Cd<sub>2</sub>MgSeTe<sub>2</sub> [P3m1, no. 156], (0001) biaxial strain, ε = -1% by PBE0@PBE => theoretical band gap 1.85 eV